Simulation summary

triclinic Na₉Li₄Fe₃Zr₃Ti₅O₂₇ in P1 by DFT-r2SCAN → theoretical density 3.98 g/cm3, E_compound − E_competing phases 62 meV per atom, cohesive energy E_c 5.53 eV/atom
CaTi2Te5 in P-1 by DFT-r2SCAN → theoretical density 5.12 g/cm3, E_compound − E_competing phases 115 meV per atom, cohesive energy E_c 3.84 eV/atom
orthorhombic ZnSnSe₂ in Pmn2₁ by r2SCAN+rVV10 → theoretical density 5.62 g/cm3, E_compound − E_competing phases 26 meV per atom, cohesive energy E_c 3.27 eV/atom
Ni3Ga2As in P-6m2 by DFT-r2SCAN → theoretical density 7.76 g/cm3, E_compound − E_competing phases 27 meV per atom, cohesive energy E_c 4.10 eV/atom, total density of states (TDOS) at E_F 0.41 per eV per atom
ZnNbF6 in P-1 by DFT-r2SCAN → theoretical density 4.14 g/cm3, E_compound − E_competing phases 33 meV per atom, cohesive energy E_c 4.63 eV/atom
orthorhombic YFe₂AlC in Cmcm, without spin polarization by DFT-r2SCAN → theoretical density 5.77 g/cm3, cohesive energy E_c 5.03 eV/atom, total density of states (TDOS) at E_F 0.545 per eV per atom
triclinic NbPTe₃Se in P1̄ by r2SCAN+rVV10 → theoretical density 6.02 g/cm3, E_compound − E_competing phases 112 meV per atom, cohesive energy E_c 3.76 eV/atom, total density of states (TDOS) at E_F 0.28 per eV per atom
orthorhombic Ir₂O₃ in Imma by DFT-r2SCAN → theoretical density 12.84 g/cm3, E_compound − E_competing phases 391 meV per atom, cohesive energy E_c 5.02 eV/atom, total density of states (TDOS) at E_F 0.46 per eV per atom
monoclinic La₆VN in P2/c by DFT-r2SCAN → theoretical density 5.99 g/cm3, cohesive energy E_c 4.39 eV/atom, total density of states (TDOS) at E_F 0.88 per eV per atom
monoclinic SnSi₆ in P2₁/m by DFT-r2SCAN → theoretical density 3.14 g/cm3, E_compound − E_competing phases 42 meV per atom, cohesive energy E_c 4.42 eV/atom, total density of states (TDOS) at E_F 0.06 per eV per atom
monoclinic Ga₃Te₂ in C2/m by r2SCAN+rVV10 → theoretical density 5.36 g/cm3, E_compound − E_competing phases 172 meV per atom, cohesive energy E_c 2.98 eV/atom, total density of states (TDOS) at E_F 0.01 per eV per atom
Mg14ZnFeO16 in Pmmm by r2SCAN+U → theoretical density 3.96 g/cm3, E_compound − E_competing phases 10 meV per atom
triclinic Zn₇Fe₂₂O₄₀ in P1 by r2SCAN+U → theoretical density 5.15 g/cm3
SrW4Ge in P21/m by DFT-r2SCAN → theoretical density 11.88 g/cm3, E_compound − E_competing phases 93 meV per atom, cohesive energy E_c 6.40 eV/atom, total density of states (TDOS) at E_F 0.40 per eV per atom
YPd3Bi3 in Cm by r2SCAN+rVV10 → theoretical density 10.40 g/cm3, E_compound − E_competing phases 74 meV per atom, cohesive energy E_c 4.17 eV/atom, total density of states (TDOS) at E_F 0.36 per eV per atom
Y2ScO3N in R3m by DFT-r2SCAN → theoretical density 4.58 g/cm3, E_compound − E_competing phases 153 meV per atom, cohesive energy E_c 6.89 eV/atom
monoclinic Co₄NiIr₅ in P2/m by DFT-r2SCAN → theoretical density 16.32 g/cm3, cohesive energy E_c 5.88 eV/atom, total density of states (TDOS) at E_F 0.795 per eV per atom
SrW5Ge3 in Cmcm by DFT-r2SCAN → theoretical density 12.39 g/cm3, E_compound − E_competing phases 293 meV per atom, cohesive energy E_c 5.82 eV/atom, total density of states (TDOS) at E_F 0.40 per eV per atom
triclinic RhMo₂Te₄ in P1̄ by r2SCAN+rVV10 → theoretical density 7.58 g/cm3, E_compound − E_competing phases 24 meV per atom, cohesive energy E_c 4.30 eV/atom, total density of states (TDOS) at E_F 0.14 per eV per atom
orthorhombic YCoGe in Pnma by DFT-r2SCAN → theoretical density 6.83 g/cm3, E_compound − E_competing phases 26 meV per atom, cohesive energy E_c 4.87 eV/atom, total density of states (TDOS) at E_F 0.46 per eV per atom
orthorhombic Hf₆Ge in Iba2 by DFT-r2SCAN → theoretical density 12.85 g/cm3, E_compound − E_competing phases 60 meV per atom, cohesive energy E_c 6.25 eV/atom, total density of states (TDOS) at E_F 0.66 per eV per atom
orthorhombic Mn₃MoN₄ in Pmn2₁ by DFT-r2SCAN → theoretical density 5.27 g/cm3, E_compound − E_competing phases 32 meV per atom, cohesive energy E_c 4.89 eV/atom
Ca5VP4 in P1 by DFT-r2SCAN → theoretical density 2.55 g/cm3, E_compound − E_competing phases 153 meV per atom, cohesive energy E_c 3.98 eV/atom
Li2GeIrO6 in R3 by DFT-r2SCAN → theoretical density 6.11 g/cm3, E_compound − E_competing phases 54 meV per atom, cohesive energy E_c 4.63 eV/atom